{"compound": "ZrHfO₄", "space_group": "Pc", "system": "hydrogen in an interstitial position paired with substitutional tungsten on the hafnium site (Hᵢ–W_Hf), polar orthorhombic phase, Hf and Zr in alternate (001) planes, charge -2, spin 1/2, about C1 symmetry, nucleus: Zr with 7 O at 2.05 to 2.22 Å, 3.44 Å from the atom with the most spin", "method": "r²SCAN on HSE06 geometries", "remark": "not checked against measurements", "CQ(⁹¹Zr) [MHz]": -14.1}
{"compound": "monoclinic ZrO₂", "space_group": "P2₁/c", "system": "fluorine in an interstitial position paired with substitutional chlorine on the oxygen site (Fᵢ–Cl_O), charge +1, spin 1/2, on the O site with 3 Zr at a mean 2.09 Å, about C1 symmetry, nucleus: Zr with 7 O at 2.04 to 2.36 Å and 1 Cl at 2.92 Å, 2.18 Å from the atom with the most spin", "method": "PBEsol on HSE06 geometries", "remark": "this charge is never the stable one", "CQ(⁹¹Zr) [MHz]": 23.9, "spin density integrated over the atom's Voronoi cell [electrons]": -0.010}